formula  space group  method  result
CmTiO$_{4}$  P2/c  r2SCAN  Cm magnetic moment 5.89 μB; on-site magnetic moment m_Ti 0.05 μB
Ag$_{5}$BiF$_{8}$  I-4  r2SCAN  theoretical a$_{V}$ (lowest direct gap) -0.58 eV; K 60.8 GPa